Simulation summary

When an F atom (bonded to C; one of 2 alike) of intact adsorbed CHF3 on amorphous HfO2 with 6.7 F per nm² (coverage 0.84 per nm²) is calculated with r2SCAN ΔSCF on r2SCAN+rVV10 geometries (remark: its lab check passed, but had no case like this; one small patch, and a learned potential made the glass; the surface is metastable, as it has a lower form), the binding energy E_b of the fluorine 1s level with respect to the vacuum level of the surface without adsorbates (calibrated to one measured line) is 694.51 eV. When an F atom (bonded to C, and to Ir of the surface) of intact adsorbed CF3 on O-covered Ir(111) (0.25 ML, fcc sites, 2×2) (coverage 0.98 per nm²) is calculated with PBEsol ΔSCF on r2SCAN+rVV10 geometries (remark: its lab check passed, but had no case like this; a bond of the surface opens), the binding energy of the F 1s photoemission line (zero at the Fermi level, calibrated using one measured line) is 685.35 eV. When an F atom (bonded to C; 3.6 Å above the adsorbate-free surface's top heavy atom; one of 3 alike) of intact adsorbed hexafluoroacetylacetone (enol) on bare (110) face of GaAs (coverage 0.74 per nm²) is calculated with r2SCAN ΔSCF on r2SCAN+rVV10 geometries (remark: its lab check passed, but had no case like this), the binding energy E_b of the fluorine 1s level with respect to the vacuum level of the surface without adsorbates (calibrated to one measured line) is 692.28 eV. When an F atom (bonded to C; F-C 1.34 Å; one of 2 alike) of intact adsorbed hexafluorobutadiene on clean Al(111) surface (coverage 0.91 per nm²) is calculated with r2SCAN ΔSCF on r2SCAN+rVV10 geometries (remark: its lab check passed, but had no case like this; at best metastable, as a reacted form is lower), the binding energy of the F 1s photoemission line (zero at the Fermi level, calibrated using one measured line) is 686.85 eV. When an F atom (bonded to Ta) of intact adsorbed TaF5 on clean Mo(110) surface (coverage 0.89 per nm²) is calculated with r2SCAN ΔSCF on r2SCAN+rVV10 geometries (remark: its lab check passed, but had no case like this; partly dissociated, with a bond stretched by over 18%), the binding energy of the F 1s photoemission line (zero at the Fermi level, calibrated using one measured line) is 684.62 eV. When an F atom (in F4W; bonded to W, and to Al of the surface; one of 2 alike) of the adsorbed product of the step WF5* → WF4* + F* (earlier: WF6 dissociates at its bond to F) on pristine α-Al2O3(0001) (coverage 0.73 per nm²) is calculated with r2SCAN ΔSCF on r2SCAN+rVV10 geometries (remark: its lab check passed, but had no case like this; the product may have lower forms), the binding energy E_b of the fluorine 1s level with respect to the vacuum level of the surface without adsorbates (calibrated to one measured line) is 691.75 eV. We ran r2SCAN ΔSCF on r2SCAN+rVV10 geometries on an F atom (bonded to C, and to W of the surface; one of 3 alike) of intact adsorbed hexafluorobutadiene on clean W(110) surface (coverage 0.88 per nm²) (remark: its lab check passed, but had no case like this; at best metastable, as a reacted form is lower) and found that its binding energy of the F 1s photoemission line (zero at the Fermi level, calibrated using one measured line) is 685.51 eV. We ran HSE06 ΔSCF on an added F atom (bonded to 1 Si at 1.57 Å; 5.7 Å into the amorphous SiO2 from the interface) at an O vacancy with added F (charge +1; 5.7 Å into the amorphous SiO2 from the interface) in a stack of a-SiO2 on a-InGaZnO4 (remark: atoms' shifts narrowly missed their lab check; one small model of the interface) and found that its XPS binding energy of F 1s from the valence-band edge of amorphous InGaZnO4, with single-line calibration to experiment is 683.83 eV. When a surface F atom (bonded to Al; 0.1 Å below the adsorbate-free surface's top heavy atom; F-Al 1.68 Å) beside intact adsorbed SiH4 on AlN(0001) surface with three F atoms per four surface Al atoms (coverage 1.00 per nm²) is calculated with PBEsol ΔSCF on r2SCAN+rVV10 geometries (remark: its lab check passed, but had no case like this; the slab has an unscreened polarization field; the slab's own field lowers the top's lines by roughly 0.55 eV against the substrate's; a bond of the surface opens), the binding energy E_b of the fluorine 1s level with respect to the vacuum level of the surface without adsorbates (calibrated to one measured line) is 690.69 eV. When an added F atom (bonded to 1 Si at 1.70 Å and 1 Al at 1.82 Å with an angle of 112°; 0.6 Å into the amorphous Al2O3 from the interface) at an O vacancy with added 2 F (charge 0; 0.2 Å into the amorphous Al2O3 from the interface) in a stack of a-Al2O3 on a-SiO2 is calculated with PBEsol ΔSCF on HSE06 geometries (remark: atoms' shifts narrowly missed their lab check; one small model of the interface), the XPS binding energy of F 1s from the valence-band edge of amorphous Al2O3, with single-line calibration to experiment is 686.52 eV.